Simulation summary

Li7TaO6 (R3), -0.5% biaxial strain in the (10-10) plane; r²SCAN-L; computed VBM–CBM gap: 4.72 eV
high-pressure clinoenstatite (MgSiO3) (C2/c), +3.6% shear strain between [001] and [010]; GGA-PBEsol; computed VBM–CBM gap: 4.54 eV [observed: unstrained MgSiO3 (enstatite, Pbca): band gap 8.8 eV (300 K, normal-incidence specular reflectance)]
Cr2AgSe4 (Fd-3m), spins up-up-down-down; HSE; computed VBM–CBM gap: 0.00 eV
C2H2N4O12 (P2_1/c), +2.4% biaxial strain in the (010) plane; LDA; computed VBM–CBM gap: 4.06 eV
Ta2MoS4Se2 (P-6m2), +3% biaxial strain in the (0001) plane; r²SCAN+rVV10; computed VBM–CBM gap: 0.00 eV
Ru5RhCo10 (C222); optPBE-vdW; computed VBM–CBM gap: 0.00 eV
V2Al (I4/mmm); rSCAN; computed VBM–CBM gap: 0.00 eV
MgGa2 (I4/mmm); OFR2; computed VBM–CBM gap: 0.00 eV
Cd7STe6 (I-4m2); GGA-PBEsol; computed VBM–CBM gap: 0.58 eV
Ti6RhPd (Pm-3), on the lattice of V6RhPd; HSE; computed VBM–CBM gap: 0.00 eV
BaGe3O4 (P-62c), on the lattice of BaSn3O4; DD-PBE0; computed VBM–CBM gap: 3.76 eV
Mg2SiGeO6 (P1); r²SCAN; computed VBM–CBM gap: 1.17 eV